DFT results

- HfNb₂CN₂ in Immm, (001)-oriented surface, 14.1 Å thick film: DFT (PBEsol) electron work function 3.36 eV